Task: estimate the rev-vdW-DF2 result for the reaction Ru(acac)2(CO)2* + H* → Ru(acac)(CO)2* + Hacac* on Ru(0001) precovered with 5.0 H per nm² (1.59 nm² cell, Hacac: acetylacetone (enol), acac: acetylacetonate) (remark: this method missed its lab check on clean surfaces' barriers; the search may have missed a lower arrangement of the layer; only an estimate, as no saddle converged; the clean surface's cell may differ in width; the clean surface's value is doubtful).
Answer: ΔE<sub>TS</sub> relative to the clean surface (gas-phase reference for both) 0.47 eV

Q: What does r2SCAN on HSE06 geometries give for an interstitial B atom in monoclinic HfO<sub>2</sub> (P2<sub>1</sub>/c, no. 14) (charge 0, spin 1/2, about C1 symmetry, nucleus: O with 1 B at 1.48 Å and 3 Hf at 2.10 to 2.21 Å, 1.48 Å from the atom with the most spin) (remark: this charge is never the stable one; in a test radical the isotropic part was over 25% off the all-electron value)?
A: The ¹⁷O isotropic hyperfine coupling constant is -19.7 MHz and the uniaxial hyperfine constant b of the oxygen-17 nucleus (A∥ = a + 2b) is -6.36 MHz.

Task: estimate the RPBE//rev-vdW-DF2 result for the reaction cyclo[CH(O)CHCHCHCH]* → (Cp)* + O* on Rh(111) precovered with 9.9 O per nm² (supercell area of 1.01 nm²) (remark: the layer rearranges into a higher form than its reference, and a lower one may exist; the search may have missed a lower arrangement of the layer).
Answer: intrinsic activation energy of the surface step, from the adsorbed reactant 1.26 eV, reverse activation energy relative to the separately adsorbed products 1.34 eV and ΔE<sub>TS</sub> relative to the clean surface (gas-phase reference for both) 2.96 eV

Task: estimate the HSE06-D3(BJ)//r2SCAN+rVV10 result for the reaction NH2* + toluidine → C7H8N* + NH3 (toluidine = p-toluidine) on amorphous Si<sub>3</sub>N<sub>4</sub> surface with 4.3 NH<sub>2</sub> nm⁻² and 4.3 NH nm⁻² (surface cell area 1.16 nm²) (remark: not checked against measurements; its edge-sharing tetrahedra may be unusually reactive; one patch of a glass that a learned potential made; the slab has a lower form).
Answer: ΔE<sub>r</sub> for forming the adsorbed products from the non-interacting reactants -0.86 eV, overall reaction energy, separated reactants to separated products -0.35 eV and ΔE<sub>des</sub> (gaseous product) 0.51 eV

Task: estimate the RPBE ΔSCF on r2SCAN+rVV10 geometries result for a Si atom (in SiH3; bonded to 3 H, and to 3 Co of the surface) of reacted SiH4 (split into SiH3 (on Co) and H (on Co)) on clean Co(0001) (surface coverage 1.19 nm⁻²) (remark: not checked against measurements; other products may be lower).
Answer: XPS chemical shift of Si 2p3/2 vs. Si bonded to 4 H in SiH<sub>4</sub>(g) (adsorbate-free surface work function added) -2.59 eV

Q: What does transition-state theory on r2SCAN+rVV10 give for the reaction Mo(CO)6 → Mo(CO)5* + CO at a full inhibitor layer of (dimethylamino)trimethylsilane (bound by SiMe3(NMe2) + H* → SiC3H9* + C2H7N; 2.8 per nm²) on amorphous SiO<sub>2</sub> surface bearing 4.1 OH groups per nm² (supercell area 1.45 nm², p<sub>gas</sub> = 10 Pa) (remark: not checked against measurements; one patch of a glass that a learned potential made; the slab has a lower form; with estimated vibrations)?
A: The base-10 logarithm of the per-site net rate in s⁻¹ at 150 °C, assuming no competing reactions is -20.1, the base-10 logarithm of the per-site net rate in s⁻¹ at 250 °C, assuming no competing reactions is -16.3 and the base-10 logarithm of the per-site net rate in s⁻¹ at 350 °C, assuming no competing reactions is -13.8.

Task: estimate the rev-vdW-DF2 result for the reaction cyclo[CH2CH2CH2CH2CH2]* → cyclo[CH2CH2CH2CH2CH]* + H* on Cu(111) (remark: this method missed its lab check).
Answer: intrinsic activation energy of the surface step, from the adsorbed reactant 1.43 eV and energy of the activated complex relative to the reactant in the gas phase 0.98 eV

Q: What does RPBE + harmonic transition-state theory on rescaled rev-vdW-DF2 geometries and vibrations give for inward migration of hydrogen at the stepped (321) surface of molybdenum (the most weakly bound atom of an adsorbed layer of 14.4 H atoms/nm² (8 per cell), with the others left on the surface, from its most stable site up to 2.15 Å deep to that 2.15 to 4.3 Å deep, no tunneling) (remark: not checked against measurements)?
A: The log₁₀ k (T = 200 °C, k in s⁻¹) is 8.2, the log₁₀ k (T = 300 °C, k in s⁻¹) is 9.1 and the log₁₀ k (T = 400 °C, k in s⁻¹) is 9.7.